Calculated properties

MgZr2Rh4Zn (R-3m); r2SCAN; resistivity–mean free path product along the worst axis 28.0 ×10⁻¹⁶ Ω m²
Zr6GaSb2 (P-62m); r2SCAN; resistivity–mean free path product along the worst axis 94.6 ×10⁻¹⁶ Ω m²
HfZr5N3 (Cmmm); r2SCAN; resistivity–mean free path product along the worst axis 27.7 ×10⁻¹⁶ Ω m²
SrRu2GeN (Cmcm); r2SCAN; resistivity–mean free path product along the worst axis 18.6 ×10⁻¹⁶ Ω m²
SrCa3Ni8 (R3m); r2SCAN; resistivity–mean free path product along the worst axis 16.4 ×10⁻¹⁶ Ω m²; spin polarisation of the current 1 %
U3TiGe5 (P63/mcm); r2SCAN; resistivity–mean free path product along the worst axis 34.9 ×10⁻¹⁶ Ω m²; spin polarisation of the current -13 %
YCu6Au6 (Immm); r2SCAN; resistivity–mean free path product along the worst axis 16.8 ×10⁻¹⁶ Ω m²
Hf3NbZn12 (P4/mmm); r2SCAN; resistivity–mean free path product along the worst axis 20.3 ×10⁻¹⁶ Ω m²
ErVB4 (Pbam); r2SCAN; resistivity–mean free path product along the worst axis 74.1 ×10⁻¹⁶ Ω m²
Fe14AlSi (P4/mmm); r2SCAN; resistivity–mean free path product along the worst axis 13.7 ×10⁻¹⁶ Ω m²; spin polarisation of the current 69 %
LaZn5 (Cmmm); r2SCAN; resistivity–mean free path product along the worst axis 16.7 ×10⁻¹⁶ Ω m²
IrAu3Zn6 (P21/m); r2SCAN; resistivity–mean free path product along the worst axis 21.1 ×10⁻¹⁶ Ω m²